Within PET-OMAD-S (machine-learned potential), SnSi3 in P3m1 (+0.8% biaxial strain in the (0001) plane) is found to have a volume of 23.5 Å3/atom.
Within PET-OMat-S (machine-learned potential), PdAu₃ in I4/mmm, no. 139 (-1.5% strain applied along the [001] axis) is found to have a volume of 17.2 Å3/atom.
MnFe3Co4 in Cm (+2.4% biaxial strain in the (001) plane) was studied in PBEsol, where its volume equals 11.3 Å3/atom.
Ti₂SSe₂Te in P3m1, no. 156 was studied in rev-vdW-DF2, where its volume equals 23.0 Å3/atom.